Calculated properties

At the transition-state theory on r2SCAN+rVV10 level, one CH4 molecule in amorphous SiO2 (remark: not checked against measurements; a learned potential made the glass; uncertain by an order of magnitude or more; a real film may be far more permeable) shows a log10 of the permeability in mol/(m s Pa) (dilute gas, 25 °C, median over 5 cells) of -41.5, a log10 of the permeability in mol/(m s Pa) (dilute gas, 200 °C, median over 5 cells) of -31.8, a log10 of the permeability in mol/(m s Pa) (dilute gas, 400 °C, median over 5 cells) of -26.8 and a log10 of the permeability in mol/(m s Pa) (dilute gas, 900 °C, median over 5 cells) of -21.6.
According to transition-state theory on r2SCAN+rVV10, one Kr atom in organosilicate glass (SiCOH) with two methyl groups to three Si (modelled as Si27C18O45H54) (at one cell's bottleneck, centred 1.78 Å from the nearest atom of the undisturbed glass, closest contact Kr to H 2.72 Å) (remark: not checked against measurements; the glass is a bond-switching model; one of the path's saddles is unconfirmed, so the barrier may be too low; uncertain by an order of magnitude or more; a real film may be far more permeable) has a log10 of the permeability in mol/(m s Pa) (that cell's, dilute gas, 25 °C) of -18.5, a log10 of the permeability in mol/(m s Pa) (that cell's, dilute gas, 200 °C) of -16.8 and a log10 of the permeability in mol/(m s Pa) (that cell's, dilute gas, 400 °C) of -15.9.
According to transition-state theory on r2SCAN+rVV10, one NO molecule in amorphous SiOCN with 11% H (modelled as Si40O40N18C10H14) (at one cell's bottleneck, in a ring of 8 Si, 1 C, 2 N and 5 O atoms, centred 2.2 Å from the nearest atom of the undisturbed glass, closest contact O to H 2.24 Å) (remark: not checked against measurements; the glass is a bond-switching model; the search can miss sites where the gas takes an electron or reacts; may hold only below about 10^5 Pa; the top is approximate, as no saddle converged; uncertain by an order of magnitude or more; a real film may be far more permeable) has a log10 of the permeability in mol/(m s Pa) (that cell's, dilute gas, 25 °C) of -16.6.
According to transition-state theory on r2SCAN on r2SCAN+rVV10 geometries, one He atom in OSG (SiCOH) with a Si-CH2-Si to Si-O-Si ratio of 1:3 (Si32C16O48H32 cell) (remark: not checked against measurements; the glass is a bond-switching model; uncertain by an order of magnitude or more; a real film may be far more permeable) has a log10 of the permeability in mol/(m s Pa) (dilute gas, 25 °C, median over 5 cells) of -17.0, a log10 of the permeability in mol/(m s Pa) (dilute gas, 200 °C, median over 5 cells) of -15.4 and a log10 of the permeability in mol/(m s Pa) (dilute gas, 400 °C, median over 5 cells) of -14.5.
According to transition-state theory on r2SCAN+rVV10, one Xe atom in hydrogenated amorphous SiCN with 39 atomic percent hydrogen (simulated as Si36N22C28H54) (at one cell's bottleneck, in a ring of 12 Si, 5 C and 7 N atoms, centred 1.47 Å from the nearest atom of the undisturbed glass, closest contact Xe to H 2.54 Å) (remark: not checked against measurements; the glass is a bond-switching model; uncertain by an order of magnitude or more; a real film may be far more permeable) has a log10 of the permeability in mol/(m s Pa) (that cell's, dilute gas, 25 °C) of -67.4, a log10 of the permeability in mol/(m s Pa) (that cell's, dilute gas, 200 °C) of -47.8 and a log10 of the permeability in mol/(m s Pa) (that cell's, dilute gas, 400 °C) of -37.9.